{"compound": "Sn(CH3)4 + NH2 → Sn(CH2)(CH3)3 + NH3 (abstraction, gas phase)", "method": "ωB97M-V//ωB97X-D3(BJ)", "Eckart tunneling correction factor for the highest transition state at 100 °C": 10, "Eckart tunneling correction factor for the highest transition state at 200 °C": 4, "Eckart tunneling correction factor for the highest transition state at 300 °C": 2.6, "Eckart tunneling correction factor for the highest transition state at 400 °C": 2}